DFT results

| Formula | Space group | Case | Functional | Remark | Result |
|---|---|---|---|---|---|
| Ba4PtTi2O10 | Cmce, #64 | K substituting for Ba, Wyckoff site 8f, x = 0, y = 0.23, z = 0.1 | r²SCAN with HSE06 band edges | further charges may be stable | unpaired electron count at charge 0 1; unpaired electron count at charge -1 0.00 |
| (101) RbGdTe4 surface | P4/nbm, #125 | Te termination above Te and RbGd, from the bulk band edges | r²SCAN+rVV10 | - | E_vac − E_CBM 3.41 eV |
| LaS2 | Pnma | (201) surface, ending in S over S and 2 S, from the bulk band edges | HSE06 | - | E_vac − E_CBM 3.86 eV |
| NaZnP | P4/nmm, #129 | Fe substituting for Zn | r²SCAN with HSE06 band edges | - | unpaired electron count at charge +1 5; unpaired electron count at charge 0 4; unpaired electron count at charge -1 3 |
| Na3GeTe3 | P21/c | (010) surface, ending in Na over Te, from the bulk band edges | r²SCAN+rVV10 | - | VBM depth below vacuum 4.30 eV |
| (010) Sr5Mo2N7 surface | P-1, #2 | Sr termination above N and N, from the bulk band edges | HSE06 | - | VBM depth below vacuum 2.17 eV |
| (10-12) Y5Ir3 surface | P63/mcm, #193 | Ir termination above Y | r2SCAN | - | surface energy 1.01 J/m² |
| (001) Cu2WO4 surface | P-1, #2 | half a layer of Cu termination above CuO, from the bulk band edges | HSE06 | - | E_vac − E_CBM 3.71 eV |
| (001) ordered Hf0.5Ti0.5O2 surface | I-4m2, #119 | O termination above Ti, from the bulk band edges | r2SCAN | - | VBM depth below vacuum 6.98 eV |
| GdPtGe | Pnma, #62 | - | r2SCAN | - | Gd spin moment magnitude (with SOC) 7.03 μ_B |
| SrMg2Bi2 | P-3m1, #164 | Bi vacancy | r²SCAN+rVV10 with HSE06 band edges | - | (+/0) level relative to the valence band maximum 0.94 eV; (+/0) level's depth below the conduction band minimum 0.18 eV |
| YSc3O6 | Ia-3, #206 | Sc vacancy | r²SCAN with HSE06 band edges | - | (3+/2+) level relative to the valence band maximum 0.14 eV; (3+/2+) level's depth below the conduction band minimum 5.27 eV; (2+/0) level relative to the valence band maximum 0.87 eV; (2+/0) level's depth below the conduction band minimum 4.54 eV; (2−/3−) level relative to the valence band maximum 1.75 eV; (2−/3−) level's depth below the conduction band minimum 3.66 eV |
| W3Mo | Immm | (011) surface, ending in Mo over W | r2SCAN | - | workfunction 3.81 eV |
| Ba2LaAg5S6 | C2/m | Ag on Ba's site, in the growth that favours it most | r²SCAN with HSE06 band edges | - | E_f(q = +1, EF = E_VBM) 1.45 eV; E_f(q = 0, EF = E_VBM) 1.44 eV; E_f(q = -1, EF = E_VBM) 1.51 eV; E_f(q = -2, EF = E_VBM) 4.25 eV; E_f(q = -3, EF = E_VBM) 6.99 eV |
| (112) Ca2Ni4ZnP3 surface | P-4m2, #115 | NiP termination above Ca2Ni2ZnP | r2SCAN | - | perpendicular relaxation of the outermost nickel atoms away from the slab's central plane -0.28 angstrom; perpendicular relaxation of the outermost phosphorus atoms away from the slab's central plane -0.21 angstrom |
| Cr2O3 | R-3c | (0001) surface, ending in Cr over 3 O | r²SCAN+U | - | calculated E_gap at the surface 1.87 eV |